{"formula": "amorphous HfO2 with 6.7 OH per nm²", "case": "Cl atom (bonded to Si; one of 2 alike) of intact adsorbed SiCl2, coverage 0.84 per nm²", "xc": "r²SCAN ΔSCF on r²SCAN+rVV10 geometries", "remark": "its lab check passed, but had no case like this; one small patch, and a learned potential made the glass; a bond of the surface opens", "Cl 2p3/2 BE (vs. E_vac of the adsorbate-free surface, one-point calibration to experiment) [eV]": 202.93}
{"formula": "bare (110) face of In₀.₅Ga₀.₅As", "case": "Cl atom (bonded to In of the surface) of reacted Cl2 (split into Cl (on In) and Cl (on As)), surface coverage 0.69 nm⁻²", "xc": "PBEsol ΔSCF on r²SCAN+rVV10 geometries", "remark": "its lab check passed, but had no case like this; the alloy is an ordered stand-in; other products may be lower", "Cl 2p3/2 BE (vs. E_vac of the adsorbate-free surface, one-point calibration to experiment) [eV]": 202.51}